crystal & symmetry & method & bulk modulus [GPa] & experiment \\
\hline
Y2Si2O7 & P21/m & DFT-r2SCAN & 116 & Y2Si2O7 (γ, P21/c): bulk modulus = 112 GPa (ceramic) \\
β-NaFeO2-type lithium gallium disulfide & - & DFT-r2SCAN & 47 & - \\